BLYP predicts that a (0001)-oriented surface of Nb2Co3Zn2 in R-3m, #166 (12.6 Å thick film) has a density of states within about 0.2 eV of the Fermi level of 0.540 states/eV per atom, a spin polarisation near the Fermi level of 18.97 % and a largest spin moment on one atom of 0.701 μB.

v2-sregTM predicts that a slab model of the (110) surface of TiPt (roughly 8 Å in thickness, outermost Pt sites occupied by Au) has a density of states within about 0.2 eV of the Fermi level of 1.083 states/eV per atom.

LDA gives CaFeCoC2 in I-4m2, #119 a density of states within about 0.2 eV of the Fermi level of 0.420 states/eV per atom.

r2SCAN predicts that Zr2FePd in P4/mmm, #123 has a density of states within about 0.2 eV of the Fermi level of 0.770 states/eV per atom, a mean Fermi velocity of 4.276 10⁵ m/s, a spin polarisation near the Fermi level of 0.11 % and a largest spin moment on one atom of 1.929 μB.